First-principles data

Y2InN (yttrium indium nitride) in Cmcm by r²SCAN+SOC (remark: doubtful: it includes the strain energy of another functional's geometry) => formation energy -1.2 eV per atom